Relaxed structures from a DFT study of Ti at the Σ9 (221)[1-10] symmetric tilt grain boundary in bcc W

They can include metastable forms and reference structures, such as a clean host or a free molecule. Learned potentials proposed many of the starting structures, and made any amorphous part.

A slab (TiW147), relaxed in r2SCAN with the first 21 atoms held:
148
Lattice="11.2041 -6.7224 0 2.2408 6.7224 0 0 0 38.45" pbc="T T F"
W 12.135 0.045 17.846
W 3.333 0.087 17.829
W 10.001 1.436 18.449
W 5.567 1.406 18.485
W 1.035 1.242 18.561
W 9.951 -3.811 18.805
W 7.915 3.011 18.934
W 3.298 2.985 18.987
W 7.59 -1.7 19.504
W 4.804 -1.333 19.755
W 4.493 5.34 19.76
W 1.932 5.364 19.775
W 10.347 -1.648 20.003
W 5.712 3.011 20.547
W 1.056 2.975 20.565
W 7.99 -3.815 20.746
W 3.447 1.26 20.946
W 10.169 -5.329 21.072
W 7.964 1.414 21.062
W 1.169 0.076 21.694
W 5.792 0.073 21.661
W 1.009 0.885 6.506
W 5.511 0.882 6.505
W 10.027 0.892 6.498
W 10.001 -4.413 6.935
W 3.273 2.309 6.948
W 7.759 2.307 6.942
W 7.768 -2.932 7.435
W 12.227 -2.935 7.442
W 5.513 3.8 7.419
W 5.509 -1.454 7.867
W 10.002 -1.45 7.865
W 3.274 5.263 7.87
W 3.263 0.016 8.309
W 7.766 0.017 8.299
W 12.24 0.026 8.318
W 1.036 1.515 8.922
W 5.513 1.523 8.913
W 9.995 1.52 8.915
Ti 10 -3.718 9.442
W 3.275 3.002 9.445
W 7.755 3.005 9.435
W 7.751 -2.213 9.953
W 12.248 -2.221 9.965
W 5.511 4.502 9.957
W 5.518 -0.734 10.475
W 10.001 -0.741 10.476
W 3.271 5.982 10.489
W 10.001 -5.962 11.03
W 3.275 0.769 11.029
W 7.754 0.774 11.013
W 7.764 -4.457 11.56
W 1.033 2.261 11.578
W 5.512 2.267 11.574
W 5.511 -2.957 12.084
W 10.003 -2.964 12.088
W 3.276 3.759 12.108
W 3.272 -1.464 12.611
W 7.759 -1.461 12.594
W 12.241 -1.468 12.614
W 5.513 0.031 13.134
W 9.999 0.023 13.128
W 1.035 0.018 13.156
W 10.003 -5.215 13.665
W 3.273 1.513 13.684
W 7.754 1.526 13.654
W 7.758 -3.715 14.174
W 1.039 3.002 14.219
W 5.517 3.021 14.213
W 5.519 -2.213 14.692
W 10.001 -2.229 14.707
W 3.274 4.49 14.732
W 12.228 -0.762 15.246
W 3.276 -0.742 15.239
W 7.764 -0.724 15.196
W 9.993 0.774 15.738
W 1.031 0.767 15.79
W 5.523 0.805 15.76
W 10.006 -4.491 16.256
W 3.278 2.276 16.315
W 7.761 2.278 16.273
W 7.768 -2.973 16.822
W 12.218 -2.994 16.98
W 5.531 3.774 16.986
W 5.568 -1.461 17.242
W 9.942 -1.487 17.326
W 3.253 5.229 17.321
W 7.78 0.114 17.779
W 10.209 0.098 21.805
W 3.485 -1.485 22.21
W 8.002 -1.487 22.208
W 12.389 -1.497 22.283
W 3.458 3.743 22.512
W 5.73 -2.976 22.587
W 10.187 -2.992 22.703
W 1.236 2.256 23.237
W 5.703 2.262 23.205
W 7.953 -4.476 23.311
W 3.477 0.78 23.727
W 10.206 -5.951 23.806
W 7.95 0.782 23.776
W 5.72 -0.745 24.271
W 10.191 -0.74 24.346
W 3.475 5.963 24.287
W 7.957 -2.213 24.819
W 12.433 -2.237 24.827
W 5.713 4.487 24.782
W 3.473 3.008 25.295
W 7.95 3.013 25.314
W 10.199 -3.714 25.361
W 5.712 1.522 25.837
W 1.239 1.517 25.859
W 10.193 1.519 25.889
W 3.475 0.02 26.357
W 7.95 0.02 26.392
W 12.44 0.019 26.404
W 5.71 -1.473 26.885
W 3.475 5.24 26.887
W 10.197 -1.487 26.962
W 5.711 3.749 27.439
W 7.953 -2.979 27.482
W 12.439 -2.983 27.474
W 10.195 -4.474 28.004
W 3.479 2.248 27.971
W 7.948 2.251 27.982
W 10.185 0.75 28.545
W 1.239 0.757 28.504
W 5.715 0.761 28.501
W 3.473 -0.733 29.018
W 7.949 -0.744 29.04
W 12.44 -0.737 29.046
W 5.703 -2.217 29.544
W 3.48 4.501 29.546
W 10.199 -2.257 29.69
W 7.959 -3.716 30.134
W 1.236 2.997 30.125
W 5.705 2.988 30.151
W 10.195 -5.2 30.549
W 3.478 1.531 30.595
W 7.951 1.545 30.595
W 1.218 0.059 31.035
W 5.722 0.056 31.034
W 10.195 0.068 31.04
W 3.463 -1.41 31.511
W 7.915 -1.394 31.493
W 12.49 -1.407 31.503
W 5.709 -2.861 31.945
W 3.47 3.866 31.956

A slab (TiW148), relaxed in r2SCAN with the first 21 atoms held:
149
Lattice="11.2041 -6.7224 0 2.2408 6.7224 0 0 0 38.45" pbc="T T F"
W 12.135 0.045 17.846
W 3.333 0.087 17.829
W 10.001 1.436 18.449
W 5.567 1.406 18.485
W 1.035 1.242 18.561
W 9.951 -3.811 18.805
W 7.915 3.011 18.934
W 3.298 2.985 18.987
W 7.59 -1.7 19.504
W 4.804 -1.333 19.755
W 4.493 5.34 19.76
W 1.932 5.364 19.775
W 10.347 -1.648 20.003
W 5.712 3.011 20.547
W 1.056 2.975 20.565
W 7.99 -3.815 20.746
W 3.447 1.26 20.946
W 10.169 -5.329 21.072
W 7.964 1.414 21.062
W 1.169 0.076 21.694
W 5.792 0.073 21.661
W 1.036 0.881 6.504
W 5.516 0.884 6.5
W 10.002 0.883 6.494
W 10.002 -4.416 6.94
W 3.276 2.309 6.942
W 7.758 2.307 6.937
W 7.758 -2.925 7.416
W 12.241 -2.927 7.422
W 5.514 3.797 7.421
W 5.514 -1.459 7.867
W 9.999 -1.458 7.864
W 3.274 5.261 7.872
W 3.274 0.007 8.295
W 7.758 0.008 8.289
W 12.24 0.005 8.293
W 1.035 1.517 8.916
W 5.513 1.52 8.912
W 9.998 1.518 8.907
W 10.001 -3.722 9.435
W 3.275 3 9.441
W 7.757 3.002 9.432
W 7.759 -2.221 9.946
W 12.24 -2.225 9.959
W 5.513 4.502 9.957
W 5.514 -0.733 10.476
W 10.002 -0.737 10.473
W 3.276 5.986 10.486
W 10.001 -5.958 11.014
W 3.272 0.768 11.023
W 7.757 0.769 11.007
W 7.76 -4.46 11.562
W 1.038 2.26 11.58
W 5.514 2.267 11.573
W 5.514 -2.958 12.079
W 10.003 -2.968 12.087
W 3.275 3.757 12.104
W 3.272 -1.465 12.611
W 7.761 -1.462 12.592
W 12.242 -1.474 12.616
W 5.513 0.031 13.131
W 10.004 0.022 13.123
W 1.032 0.018 13.15
W 10.004 -5.216 13.664
W 3.273 1.513 13.682
W 7.755 1.525 13.653
W 7.76 -3.716 14.171
W 1.037 3.003 14.216
W 5.517 3.02 14.21
W 5.52 -2.214 14.691
W 10 -2.23 14.713
W 3.275 4.488 14.733
W 12.229 -0.764 15.246
W 3.275 -0.743 15.237
W 7.764 -0.724 15.194
W 9.994 0.774 15.737
W 1.032 0.766 15.789
W 5.522 0.804 15.758
W 10.006 -4.492 16.255
W 3.277 2.276 16.312
W 7.761 2.277 16.271
W 7.767 -2.974 16.823
W 12.218 -2.994 16.982
W 5.532 3.773 16.986
W 5.568 -1.461 17.241
W 9.942 -1.487 17.325
W 3.254 5.229 17.32
W 7.78 0.114 17.778
W 10.209 0.098 21.805
W 3.485 -1.484 22.209
W 8.003 -1.486 22.21
W 12.388 -1.496 22.284
W 3.458 3.746 22.5
W 5.731 -2.974 22.58
W 10.187 -2.994 22.705
W 1.236 2.256 23.238
W 5.704 2.263 23.207
W 7.952 -4.475 23.313
W 3.477 0.783 23.724
W 10.206 -5.952 23.806
W 7.95 0.782 23.776
W 5.72 -0.745 24.273
W 10.19 -0.74 24.348
W 3.475 5.961 24.289
W 7.957 -2.215 24.822
W 12.434 -2.238 24.828
W 5.713 4.487 24.781
W 3.472 3.004 25.3
W 7.952 3.011 25.321
W 10.198 -3.715 25.365
W 5.711 1.519 25.837
W 1.237 1.514 25.858
W 10.195 1.514 25.888
W 3.474 0.019 26.364
W 7.952 0.018 26.396
W 12.439 0.017 26.406
W 5.711 -1.472 26.889
W 3.473 5.242 26.889
W 10.198 -1.488 26.964
W 5.71 3.753 27.428
W 7.955 -2.981 27.489
W 12.437 -2.986 27.476
W 10.197 -4.478 28.01
W 7.956 2.25 27.978
W 3.469 2.251 27.965
W 10.182 0.745 28.548
W 1.242 0.754 28.508
W 5.715 0.762 28.489
W 3.472 -0.72 29.01
W 7.948 -0.746 29.049
W 12.442 -0.741 29.052
W 5.706 -2.218 29.547
W 3.478 4.501 29.549
W 10.198 -2.272 29.684
W 5.709 3.021 30.045
W 7.964 -3.727 30.142
W 1.234 2.98 30.13
W 10.202 -5.216 30.553
W 3.491 1.535 30.649
W 7.935 1.549 30.646
W 10.193 0.049 31.045
W 1.234 0.059 31.045
W 5.718 0.042 31.064
W 3.455 -1.44 31.543
W 7.936 -1.394 31.509
W 12.472 -1.411 31.508
W 5.705 -2.85 31.983
W 3.474 3.87 31.991
Ti 5.714 2.35 32.554
